Within PBEsol, L12 Ru3Nb (r²SCAN geometry) is found to have a product ρλ of resistivity and mean free path (constant mean free path) of 4.84 ×10⁻¹⁶ Ω m². A Ga atom (neighbours O at 1.82, 1.88 and 1.90 Å; H at 1.55 Å; nearest metal Ga at 2.96 Å; 1.55 Å from the defect) at an O vacancy holding one H (charge 0; as H on metal; the missing O was bonded to 3 Ga; nearest metals Ga at 1.7 Å, Ga at 1.8 Å, Ga at 2.0 Å, Ga at 3.2 Å and Ga at 3.5 Å) in amorphous gallium zinc oxide with an atomic Ga:Zn ratio of 5:1 was studied in LAK on r²SCAN geometries (remark: a learned potential made the glass; this form is never the stable one in HSE06), where its net s spin on the atom (in its PAW sphere) equals 0.006 electrons, its net p spin on the atom (in its PAW sphere) equals 0.013 electrons and its net d spin on the atom (in its PAW sphere) equals 0.008 electrons. HfSb (P213, No. 198) (r²SCAN geometry) was studied in PBEsol, where its ballistic conductance per area (across the (001) plane) equals 0.414 ×10¹⁵ S/m², its ballistic conductance per area (across the (110) plane) equals 0.410 ×10¹⁵ S/m² and its ballistic conductance per area (across the (111) plane) equals 0.421 ×10¹⁵ S/m². SiCl4* ⟶ SiCl3* + Cl* at the Si-terminated (011) facet of IrSi (lattice constants b < a < c) was studied in rev-vdW-DF2 (remark: this method missed its lab check), where its activation barrier from the adsorbed reactant equals 0.79 eV and its energy of the transition state relative to the gas-phase reactant equals 0.35 eV.